cyclo[CH$_2$CH$_2$CHCHCH](ads) on CoSi(100), Co/Si-terminated | optB88-vdW//rev-vdW-DF2 (remark: the same calculation in rev-vdW-DF2 missed its lab check) | formation energy (against CH4(g) and H2(g)) 3.82 eV
nitrogen substituting for oxygen in amorphous indium gallium zinc oxide (In:Ga:Zn = 3:1:1), O site originally coordinated by four In atoms at 2.12, 2.24, 2.34 and 2.37 Å | HISS (remark: a learned potential made the glass; not checked against measurements, and a related check on crystals missed; a single hole may be bound too weakly; one site in one model; includes a lasting rearrangement of the glass) | effective correlation energy U -0.73 eV
amorphous InGaZnO4 of low density (5.24 g/cm³), O atom (bonded to 2 In, 1 Ga and 1 Zn; 2.63 Å from the defect) at interstitial H (charge +1; as a hydroxyl; nearest metals Zn at 2.4 Å, In at 2.6 Å, Zn at 2.6 Å, Zn at 2.8 Å and In at 2.9 Å) | r2SCAN (remark: such values missed their lab check; a learned potential made the glass) | quadrupole coupling C_Q of ¹⁷O 3.26 MHz | field-gradient asymmetry η 0.41
α-quartz SiO$_2$, B-H pair (B$_{\mathrm{Si}}$–H$_{\mathrm{i}}$), charge 0, atom: B with 3 O at 1.37 to 1.38 Å, part of the defect | PBEsol ΔSCF on r²SCAN geometries (remark: such values missed their lab check, which had only other elements) | core-level B 1s binding-energy shift (relative to B on Si's site at charge -1) 1.42 eV
gaseous As(SiMe3)Cl2, name: dichloro(trimethylsilyl)arsine | ωB97M-V without VV10//ωB97X-D3(BJ) (remark: not checked against measurements) | mean static electronic polarizability 18.5 Å³
AlN (#186), WZ, (10$\bar{1}$0)[0001] shear loading, other σ$_{ij}$ = 0 | PBEsol (remark: the same calculation in r2SCAN missed its lab check; in r2SCAN an instability sets in before the peak) | ideal shear strength (first peak of the true stress) 25.8 GPa
Si(111), with one H on each top Si atom, etch step (*Si)SiF3 + HF(g) + H2O(g) → *SiH + H2O(g) + SiF4(g) (HF breaking the last Si-Si back bond, with H2O as the proton's relay), 1.15 nm² cell | HSE06-D3(BJ)//r²SCAN+rVV10 (remark: its k-points omit Γ, so the gap may be too wide) | calculated gap of the thin slab with its surface states (before the step) 1.85 eV | highest occupied level of the slab (before the step, relative to vacuum) -5.75 eV | lowest unoccupied level of the slab (before the step, relative to vacuum) -3.90 eV | calculated gap of the thin slab with its surface states (at the transition state) 1.85 eV | calculated gap of the thin slab with its surface states (after the step, with any gaseous product gone) 1.85 eV | highest occupied level of the slab (after the step, with any gaseous product gone, relative to vacuum) -5.27 eV
amorphous InGaO_x (In/Ga = 1/1), O atom (bonded to 2 In and 1 Ga at 1.86 to 2.14 Å), sample 1, generated by quenching, no defect introduced | r²SCAN with semicore states (remark: such values missed their lab check; a learned potential made the glass) | quadrupole coupling C_Q of ¹⁷O 4.80 MHz